Calculated properties

Compound; Space group; Case; Functional; Remark; Result
ordered InTe0.375Se0.5S0.125; Pm, No. 6; substitutional Bi on the Te site (Bi_Te) (site 1 of 3), sublattice concentration 1/6; r2SCAN+D3(BJ); doubtful: the k-mesh, or the interpolation on it, may be too coarse; average distance from the dopant site to its 3 nearest neighbors 2.901 Å
NaAg2AsO4; I-42m; -; MACE-MPA-0 (machine-learned potential); -; K0 56 GPa
Ti3Nb3Al10; Cmmm; -; HSEsol; -; electronic density of states near the Fermi level (within about 0.4 eV) 0.348 states/eV per atom
PtNiCu6; C2/m, No. 12; (010) slab, 3.6 Å thin film; DFT (r2SCAN); -; work function Φ 4.86 eV
HgVO3; P-1; sheet, 1 layer; rVV10; -; electron affinity 5.72 eV
Ni5GaBi; P4/mmm; Sn substituting for Bi, 1 in 4; MACE-MPA-0 (machine-learned potential); -; substitution energy -0.60 eV
Ti6PtTe2; P-62m; (10-10) surface, 6.2 Å film; hybrid DFT (HSE06); doubtful: it includes the strain energy of another functional's geometry; surface energy γ 1.37 J/m2
ordered Rb0.5K2.5As; P3m1, No. 156; (11-20) slab, 8.7 Å thin film; DFT (LDA); -; calculated band gap 0.00 eV
LaIrZn; -; (11-20) film, about 11 Å thick, with Pt for the outermost Ir; DFT (r2SCAN); -; work function Φ 3.43 eV
Hg2ZnS3; Cmc2_1, No. 36; -; DFT (r2SCAN); -; mean atomic volume 23.6 Å³/atom
Ta3WMo2N4; P4mm, No. 99; -; WC; -; electronic density of states near the Fermi level (within about 0.4 eV) 0.330 states/eV per atom
NaCl-type neptunium nitride; -; neutral Np vacancy defect (Vac_Np), 32 atoms per supercell; hybrid DFT (HSE06); -; largest on-site spin moment 2.855 μ_B